[RPBE] orthorhombic Li4CaZn in Cmmm, No. 65, (110) surface plane: adsorption energy of N by RPBE = -1.19 eV